gaseous WBr
functional: r2SCAN-D4//PBE0-D3(BJ)
energy of the broken-symmetry quartet relative to the sextet: 72.0 kJ/mol